First-principles data

Within DFT-r2SCAN, interstitial Cl in Ti2N in P42/mnm (another low site, Cl next to 6 Ti and 2 N, 1.77 Å from the nearest ideal Ti site) is found to have a nearest Cl–Ti separation of 2.22 angstrom and a nearest Cl–N separation of 2.61 angstrom.